CdInO(AsO4) (C2/c) / r2SCAN / 4d orbital population per Cd atom (occupied states): 9.9 / centre of gravity of the occupied Cd 4d states with respect to the top of the valence band: -6.59 eV / 5s orbital population per In atom (occupied states): 0.5 / centre of gravity of the occupied In 5s states with respect to the top of the valence band: -4.99 eV / 5p orbital population per In atom (occupied states): 0.7 / centre of gravity of the occupied In 5p states with respect to the top of the valence band: -3.62 eV
PdPtZn (Cm) / r2SCAN / 4d orbital population per Pd atom (occupied states): 9.5 / DOS-weighted average of E − EF over occupied Pd 4d states: -2.79 eV / 5d orbital population per Pt atom (occupied states): 9.2 / DOS-weighted average of E − EF over occupied Pt 5d states: -3.15 eV / 3d orbital population per Zn atom (occupied states): 10 / DOS-weighted average of E − EF over occupied Zn 3d states: -7.23 eV
MnAu2F8 (P-1) / r²SCAN+U+rVV10 / 3d orbital population per Mn atom (occupied states): 4.8 / centre of gravity of the occupied Mn 3d states with respect to the top of the valence band: -3.62 eV / 5d orbital population per Au atom (occupied states): 8.9 / centre of gravity of the occupied Au 5d states with respect to the top of the valence band: -3.15 eV / 2p orbital population per F atom (occupied states): 5.6 / centre of gravity of the occupied F 2p states with respect to the top of the valence band: -4.21 eV
BiNi2InO6 (R3) / r²SCAN+U / 5s orbital population per In atom (occupied states): 0.5 / centre of gravity of the occupied In 5s states with respect to the top of the valence band: -5.13 eV / 5p orbital population per In atom (occupied states): 0.7 / centre of gravity of the occupied In 5p states with respect to the top of the valence band: -3.74 eV / 2p orbital population per O atom (occupied states): 5.0 / centre of gravity of the occupied O 2p states with respect to the top of the valence band: -2.75 eV
SrMoSbO6 (P-31c) / r²SCAN+U / 2p orbital population per O atom (occupied states): 5.0 / centre of gravity of the occupied O 2p states with respect to the top of the valence band: -3.55 eV
ZnSc6S5 (C2/m) / r2SCAN / 3d orbital population per Zn atom (occupied states): 9.9 / DOS-weighted average of E − EF over occupied Zn 3d states: -7.54 eV / 3d orbital population per Sc atom (occupied states): 2.0 / DOS-weighted average of E − EF over occupied Sc 3d states: -3.05 eV / 3p orbital population per S atom (occupied states): 4.8 / DOS-weighted average of E − EF over occupied S 3p states: -5.39 eV
LaYRhGe (Amm2) / r2SCAN / 4d orbital population per Rh atom (occupied states): 8.3 / DOS-weighted average of E − EF over occupied Rh 4d states: -2.67 eV / 4s orbital population per Ge atom (occupied states): 1.3 / DOS-weighted average of E − EF over occupied Ge 4s states: -8.68 eV / 4p orbital population per Ge atom (occupied states): 3.1 / DOS-weighted average of E − EF over occupied Ge 4p states: -2.45 eV
Sr2Ni3RhSb4 (P-4m2) / r2SCAN / 3d orbital population per Ni atom (occupied states): 9.0 / DOS-weighted average of E − EF over occupied Ni 3d states: -1.83 eV / 4d orbital population per Rh atom (occupied states): 8.6 / DOS-weighted average of E − EF over occupied Rh 4d states: -2.42 eV / 5s orbital population per Sb atom (occupied states): 1.7 / DOS-weighted average of E − EF over occupied Sb 5s states: -9.91 eV